formula, symmetry, functional, energy of formation [eV per atom]
Hf2C, "P-3m1, #164", GGA-PBEsol, -0.7